* CoU2S5 (space group C2/c): r²SCAN mean Bader charge on cobalt atoms 0.76 e, mean Bader charge on uranium atoms 2.14 e, mean Bader charge on sulfur atoms -1.01 e
* CsTlAg2Br6 (space group R3): r2SCAN + spin-orbit coupling spin-splitting energy ΔE (VB) 61 meV, conduction-band spin splitting 0.00 meV, spin-splitting parameter α of the conduction band 0.12 eV Å
* La4BiSb2Te (space group P2/m): r2SCAN+rVV10 density of states at the Fermi level with spin-orbit coupling 0.30 per eV per atom
* Ca2Fe2O7 (space group Fd-3m): r2SCAN+U absorptance averaged over the solar spectrum in the opaque limit 59 %, daylight transmittance of a 10 nm film 38 %, absorptive part ε_2 of the interband dielectric function averaged from 800 to 2500 nm 13
* Rb2Ag2SrCl6 (space group C2/m): r2SCAN+rVV10 ΔH_f -1.81 eV atom⁻¹
* C12H16N2OS (space group P-1): r2SCAN+rVV10 shifted to the HSE06 gap refractive index n for 589 nm light polarised at 35° to the c axis 1.73, RI at 589 nm (vibration direction 40° from b) 1.77, RI at 589 nm (vibration direction 50° from b) 1.85
* Cu4AgBi (space group F-43m): r²SCAN Fermi-level DOS projected onto Cu 3d orbitals (per eV per Cu atom) 0.054, Fermi-level DOS projected onto Ag 4d orbitals (per eV per Ag atom) 0.028, Fermi-level DOS projected onto Bi 6s orbitals (per eV per Bi atom) 0.018, Fermi-level DOS projected onto Bi 6p orbitals (per eV per Bi atom) 0.27
* Y2Cu3 (space group Cmcm): r²SCAN (remark: metallic, and in good metals electrons carry most of the heat) K/G 4.27, P-wave velocity V_P 4.03 km/s, transverse speed of sound 1.70 km/s, mean sound velocity v_m 1.93 km/s, θ_D 213 K, κ_L,min 0.57 W/m-K
* Ti2PdPtCu2Ga2 (space group P-4m2): r²SCAN mass density 9.68 g/cm^3
* NH4V(HPO3)2 (space group Cmc2_1): r2SCAN+U+rVV10 calculated minimum vertical gap between the valence and conduction bands 1.62 eV
* BaSr4Al9 (space group R-3m): r²SCAN mean Bader basin volume V_Bader of Ba 31.0 Å³, mean Bader basin volume V_Bader of Sr 20.3 Å³, mean Bader basin volume V_Bader of Al 27.5 Å³
* potassium dichloroiodate(I) (KICl2) (space group P2_1/c): r2SCAN+rVV10 effective mass of electrons at an angle of 14° to [10−1] 2.1 m_e, electron effective mass along [010] 4.1 m_e, effective mass of electrons at an angle of 7° to [101] 12 m_e